DFT results

Crystal; Symmetry; Theory; Result
KCd2AlF8; P2/m; r²SCAN; "electron DOS mass mde 0.56 m_e; effective conduction band density of states (300 K) 1e+19 cm^-3; CB1–CB2 separation 2.85 eV; effective mass of a hole (m*h) 3.2 m_e; mdh* 6.2 m_e; NV (300 K) 3.9e+20 cm^-3"
C14H10O2N2Br2; P-1; r2SCAN+rVV10; "electron DOS mass mde 4.8 m_e; effective conduction band density of states (300 K) 2.7e+20 cm^-3; CB1–CB2 separation 1.34 eV; effective mass of a hole (m*h) 1.4 m_e; mdh* 3.2 m_e; NV (300 K) 1.4e+20 cm^-3"
spinel magnesium manganite; I41/amd; r2SCAN+U; "electron DOS mass mde 2.2 m_e; effective conduction band density of states (300 K) 8.1e+19 cm^-3; energy offset of the next same-spin conduction band 0.04 eV; effective mass of a hole (m*h) 2.5 m_e; mdh* 6.1 m_e; NV (300 K) 3.8e+20 cm^-3"
Y2MgSe4; I-42d; r²SCAN; "electron DOS mass mde 1.9 m_e; effective conduction band density of states (300 K) 6.5e+19 cm^-3; CB1–CB2 separation 0.15 eV; effective mass of a hole (m*h) 0.75 m_e; mdh* 0.72 m_e; NV (300 K) 1.5e+19 cm^-3"
Li5ThP3; Cmcm; r²SCAN; "electron DOS mass mde 0.67 m_e; effective conduction band density of states (300 K) 1.4e+19 cm^-3; CB1–CB2 separation 0.48 eV; effective mass of a hole (m*h) 0.44 m_e; mdh* 1.2 m_e; NV (300 K) 3.5e+19 cm^-3"
C11H11ClN2O4; P21; r2SCAN+rVV10; "electron DOS mass mde 5.7 m_e; effective conduction band density of states (300 K) 3.4e+20 cm^-3; CB1–CB2 separation 0.07 eV; effective mass of a hole (m*h) 4.6 m_e; mdh* 11 m_e; NV (300 K) 9e+20 cm^-3"
CsKCaF4; I4mm; r²SCAN; "electron DOS mass mde 0.54 m_e; effective conduction band density of states (300 K) 1e+19 cm^-3; CB1–CB2 separation 1.33 eV; effective mass of a hole (m*h) 12 m_e; mdh* 25 m_e; NV (300 K) 3.1e+21 cm^-3"
C11H10N2O5; P-1; r2SCAN+rVV10; "electron DOS mass mde 7.1 m_e; effective conduction band density of states (300 K) 4.7e+20 cm^-3; CB1–CB2 separation 0.11 eV; effective mass of a hole (m*h) 44 m_e; mdh* 18 m_e; NV (300 K) 1.9e+21 cm^-3"
NH4(HCl)4Cl; I41/a; r2SCAN+rVV10; "electron DOS mass mde 0.49 m_e; effective conduction band density of states (300 K) 8.7e+18 cm^-3; CB1–CB2 separation 1.15 eV; effective mass of a hole (m*h) 6.8 m_e; mdh* 11 m_e; NV (300 K) 9.7e+20 cm^-3"
KAuO; I4/mmm; r²SCAN; "electron DOS mass mde 1.0 m_e; effective conduction band density of states (300 K) 2.7e+19 cm^-3; CB1–CB2 separation 0.90 eV; effective mass of a hole (m*h) 5.2 m_e; mdh* 4.9 m_e; NV (300 K) 2.8e+20 cm^-3"
Tl2PaSbO6; Fm-3m; r²SCAN; "electron DOS mass mde 19 m_e; effective conduction band density of states (300 K) 2e+21 cm^-3; CB1–CB2 separation 0.20 eV; effective mass of a hole (m*h) 0.61 m_e; mdh* 1.9 m_e; NV (300 K) 6.4e+19 cm^-3"
C8H12NNaO10; P-1; r2SCAN+rVV10; "electron DOS mass mde 5.8 m_e; effective conduction band density of states (300 K) 3.5e+20 cm^-3; CB1–CB2 separation 0.16 eV; effective mass of a hole (m*h) 18 m_e; mdh* 11 m_e; NV (300 K) 9.4e+20 cm^-3"